DFT results

compound & symmetry & method & total magnetic moment per atom [Bohr magnetons per atom] \\
\hline
La2Na3NpSe6 & C2/m, #12 & r²SCAN+rVV10 & 0.00 \\
KPu2Se6Tl3 & C2/m, #12 & r²SCAN+rVV10 & 0.00 \\
MnRuSn4 & I422, #97 & r2SCAN meta-GGA & 0.00 \\
ClGd3S8Si2 & C2/c, #15 & r2SCAN meta-GGA & 0.00 \\
Ni2O24P6V3W & P1, #1 & r²SCAN+U & 0.03 \\
Br5NaU & C2/c, #15 & r²SCAN+U & 0.00 \\
Al6Fe6Zr & Immm, #71 & r2SCAN meta-GGA & 0.92 \\
Cl6CsMoRb2 & Pmmn, #59 & r²SCAN+U+rVV10 & 0.00 \\
hexagonal Gd2O3 & P-3m1, #164 & r2SCAN meta-GGA & 0.00 \\
Mn9Nb2Zr & R-3m, #166 & r2SCAN meta-GGA & 0.00 \\
Co4CrNi & P4/mmm, #123 & r2SCAN meta-GGA & 1.25 \\
YBi2IrO8 & Cmmm & r2SCAN meta-GGA & 0.00 \\
Cu3F8Zn & Cm, #8 & r²SCAN+U & 0.00 \\
antiperovskite CCo3Sn & - & r2SCAN meta-GGA & 0.58 \\
Fe3PdPt12 & P4/mmm, #123 & r2SCAN meta-GGA & 0.94 \\
FO5V3 & P-1, #2 & r²SCAN+U & 0.00 \\
Ti2Bi3Sb & Fmm2 & r2SCAN meta-GGA & 0.00 \\
CuSc6Zn3 & P2_1/m, #11 & r2SCAN meta-GGA & 0.00 \\
Au6MnPd2 & C2/m, #12 & r2SCAN meta-GGA & 0.00 \\
NaBaEuSi3O9 & P212121 & r2SCAN meta-GGA & 0.40 \\
Ag2MnPt5 & I4/mmm, #139 & r2SCAN meta-GGA & 0.67 \\
ORh & P4_2/mmc, #131 & r2SCAN meta-GGA & 0.08 \\
B3LaMn4O10 & Cm, #8 & r²SCAN+U & 0.00 \\
NaCu2CoF6 & P1 & r²SCAN+U & 0.40 \\
Cl9Li2NpRb3 & P-3m1, #164 & r²SCAN+rVV10 & 0.20 \\
Sc5Sn3As & P63/mcm & r2SCAN meta-GGA & 0.00 \\
As2MnO8Ra & C2/m, #12 & r²SCAN+U & 0.00 \\
Ba2PuO3N & Immm & r2SCAN meta-GGA & 0.00 \\
Ba2FeO5Sc & P2_1/m, #11 & r²SCAN+U & 0.00 \\
AlNi5Te2 & I4/mmm, #139 & r²SCAN+rVV10 & 0.00 \\
O7Rb2Ru2Sr & I4/mmm, #139 & r2SCAN meta-GGA & 0.00 \\
Cr4Si5V2 & Ibam, #72 & r2SCAN meta-GGA & 0.48 \\